DFT results

* CdZnMg2S3Se (P4/mmm, no. 123): PBEsol near-Fermi-level density of states (DOS, window half-width ≈ 0.4 eV) 0.093 states/eV per atom, Hill-averaged shear modulus G_H 45.01 GPa, modulus of elasticity (Hill average) 113.8 GPa, elastic tensor component C11 142.4 GPa, elastic tensor component C12 50.68 GPa, elastic tensor component C13 47.86 GPa
* Al3Ti10Sb3 (P-62m, no. 189), Ar(i) (q = 0) defect, calculated in a cell of 32 atoms: HSE06 near-Fermi-level density of states (DOS, window half-width ≈ 0.4 eV) 0.459 states/eV per atom
* CoRu5 (R32, no. 155): PBEsol near-Fermi-level density of states (DOS, window half-width ≈ 0.4 eV) 0.969 states/eV per atom
* Pt2Pd3Co4Fe (Pmmm, no. 47): r²SCAN near-Fermi-level density of states (DOS, window half-width ≈ 0.4 eV) 0.792 states/eV per atom, DOS spin polarization near E_F -63.55 %, largest atomic spin magnetic moment 3.240 μB
* Al2HfSr3O9 (P-3m1, no. 164): PBEsol near-Fermi-level density of states (DOS, window half-width ≈ 0.4 eV) 0.583 states/eV per atom, Hill-averaged shear modulus G_H 89.28 GPa, modulus of elasticity (Hill average) 225.9 GPa, elastic tensor component C11 278.8 GPa, elastic tensor component C12 101.0 GPa, elastic tensor component C13 104.0 GPa
* CoPd2Ge7Sb (P1): PBEsol near-Fermi-level density of states (DOS, window half-width ≈ 0.4 eV) 0.364 states/eV per atom
* AlGa4Ag3Ca2 (P-4m2, no. 115): PBEsol near-Fermi-level density of states (DOS, window half-width ≈ 0.4 eV) 0.422 states/eV per atom
* Al3Ta5 (Fmmm, no. 69): r²SCAN near-Fermi-level density of states (DOS, window half-width ≈ 0.4 eV) 0.469 states/eV per atom
* Ti4O5 (I4/m, no. 87): HISS near-Fermi-level density of states (DOS, window half-width ≈ 0.4 eV) 0.202 states/eV per atom
* Ti8C3N2 (C2/m, no. 12): r2SCAN+D3(BJ)-ATM near-Fermi-level density of states (DOS, window half-width ≈ 0.4 eV) 0.458 states/eV per atom
* InPtCoHf (R3m, no. 160), V(Co) (q = 0) defect, calculated in a cell of 32 atoms: PBEsol near-Fermi-level density of states (DOS, window half-width ≈ 0.4 eV) 0.490 states/eV per atom, DOS spin polarization near E_F 4.93 %, net spin magnetic moment per cell 0.981 μB, largest atomic spin magnetic moment 1.257 μB
* Cr4NbHf (F-43m, no. 216), Co(Cr) defect, 1 of 16 replaced: PBEsol near-Fermi-level density of states (DOS, window half-width ≈ 0.4 eV) 0.957 states/eV per atom
* stannous sulfide (SnS) (Amm2, no. 38), Cl(S) defect (4-fold site), 1 of 12 replaced: r2SCAN+rVV10 near-Fermi-level density of states (DOS, window half-width ≈ 0.4 eV) 0.147 states/eV per atom
* Ti2CrRh (P4/mmm), neutral Cr vacancy, 32-atom cell: HSE06 near-Fermi-level density of states (DOS, window half-width ≈ 0.4 eV) 0.612 states/eV per atom
* WNbS2Se2 (Cm, no. 8): optB88-vdW near-Fermi-level density of states (DOS, window half-width ≈ 0.4 eV) 0.433 states/eV per atom
* In7Au2Sr3 (C2/m, no. 12), Ga(In) defect (7-fold site), 1 of 21 replaced: HSE06 near-Fermi-level density of states (DOS, window half-width ≈ 0.4 eV) 0.356 states/eV per atom
* Au3Pd (P63/mmc, no. 194): HSE06 (remark: doubtful) near-Fermi-level density of states (DOS, window half-width ≈ 0.4 eV) 0.256 states/eV per atom
* Mg2YCu9 (C2/m), neutral Cu-on-Mg antisite, 36-atom cell: GAM near-Fermi-level density of states (DOS, window half-width ≈ 0.4 eV) 0.410 states/eV per atom
* AlTa4C3 MAX phase, Ag(Al) defect, doped with 25% silver: r²SCAN near-Fermi-level density of states (DOS, window half-width ≈ 0.4 eV) 0.311 states/eV per atom
* Ir3Ba2O8 (C2/m, no. 12), N(O) defect (site 2 of 3), 1 of 16 replaced: r2SCAN+D3(BJ)-ATM (remark: doubtful: the average over energy may be far from the value at the Fermi level itself, and can even change the other way) near-Fermi-level density of states (DOS, window half-width ≈ 0.4 eV) 0.424 states/eV per atom
* Cu4Ag2Ni (I4mm, no. 107): r²SCAN near-Fermi-level density of states (DOS, window half-width ≈ 0.4 eV) 0.432 states/eV per atom
* Pt4Sr2Si3 (C2, no. 5), Pt(Si) (q = 0) defect (5-fold site), calculated in a cell of 36 atoms: HSE06 near-Fermi-level density of states (DOS, window half-width ≈ 0.4 eV) 0.391 states/eV per atom
* Hf3Cr2C2N3 (R3m), S substituting for N (site 1 of 3), 1 in 12: PBEsol near-Fermi-level density of states (DOS, window half-width ≈ 0.4 eV) 0.466 states/eV per atom, DOS spin polarization near E_F 37.05 %, largest atomic spin magnetic moment 1.843 μB
* CoPtNiSi6 (P3m1), neutral Pt vacancy, 36-atom cell: PBEsol near-Fermi-level density of states (DOS, window half-width ≈ 0.4 eV) 0.258 states/eV per atom